Computed values

MS0 gives BaSeP2O8 [C2/m] (remark: doubtful) a mean electron effective mass of 1.01 electron masses.

r2SCAN predicts that As2SnTeSe4 [P1] (remark: doubtful) has a mean electron effective mass of 0.85 electron masses.

r2SCAN predicts that orthorhombic YBa4AsO8 [Cmmm] has a mean electron effective mass of 0.55 electron masses.

LDA+SOC predicts that Kr [Fm-3m] (at 2 GPa) has a mean electron effective mass of 0.40 electron masses. As measured, Kr (solid, Fm-3m) at ambient pressure has an electron mass of 0.5 m_e (from Wannier series of methyl iodide impurity, impurity absorption spectra).

PBEsol gives kesterite ZnCu2GeS4 [I-4] a mean electron effective mass of 0.12 electron masses.

r2SCAN predicts that trigonal ZnCdMg2S4 [P3m1] has a mean electron effective mass of 0.24 electron masses.

rSCAN gives scheelite-type TcKO4 [I41/a] a mean electron effective mass of 2.66 electron masses.

MS-B86bl predicts that monoclinic C4H7BrINTe2 [Cc] (remark: doubtful: the result may owe much to the strain of another method's geometry) has a mean electron effective mass of 4.92 electron masses.

PBEsol gives monoclinic SnTa2O6 [C2/m] (-2.4% biaxial strain in the (001) plane) a mean electron effective mass of 0.90 electron masses.

optPBE-vdW gives a freestanding sheet of ordered Hf0.8Zr0.2Se2 (remark: doubtful) a mean electron effective mass of 0.37 electron masses.

PBEsol predicts that orthorhombic Al2CdO4 [Imma] (+1.5% biaxial strain in the (001) plane) has a mean electron effective mass of 0.29 electron masses.

PBEsol+D3(BJ) gives triclinic C4H12F4O2Se2Sn2 [P-1] (+2.4% uniaxial strain along [100]) (remark: doubtful: the cell may not be fully relaxed) a mean electron effective mass of 1.41 electron masses.

MVS predicts that monoclinic ZrHfSeO5 [Pm] (-1% uniaxial strain along [010]) (remark: doubtful: the differences between the cells may be largely numerical noise or rounding) has a mean electron effective mass of 0.58 electron masses.

r2SCAN gives monoclinic Mo3SSe5 [Cm] (remark: doubtful) a mean electron effective mass of 0.63 electron masses.

rev-vdW-DF2 predicts that PbTe [Cmcm] has a mean electron effective mass of 0.19 electron masses. Measurements on PbTe (halite, Fm-3m) find an electron mass of 0.21 m_e (density-of-states).

PBEsol predicts that triclinic Sr4PSbICl [P1] has a mean electron effective mass of 0.51 electron masses.

PBEsol+D4 gives monoclinic ZnMg4SeTe4 [Cm] (+0.75% biaxial strain in the (001) plane) a mean electron effective mass of 0.15 electron masses.

HSE06 predicts that monoclinic Hf3Si3N8 [C2] has a mean electron effective mass of 0.65 electron masses.

r2SCAN gives V4Co5Bi5 [I-4] a mean electron effective mass of 1.36 electron masses.

HSE06 predicts that 36H-SiC has a mean electron effective mass of 0.48 electron masses. Experiment gives SiC (α, wurtzite, P63mc) an electron mass of 0.6 m_e.

revTPSS predicts that TeO2 [C2/c] has a mean electron effective mass of 0.47 electron masses.

PBEsol gives rhombohedral Zn2Cd5S6Se [R3m] (-3% uniaxial strain along [0001], other dimensions held) a mean electron effective mass of 0.12 electron masses.

HSE06 gives Ge2Sn3ZnO6 [P4mm] (at 2 GPa) a mean electron effective mass of 0.33 electron masses.

r2SCAN predicts that monoclinic ZnPb5Se6 [C2/m] has a mean electron effective mass of 0.24 electron masses.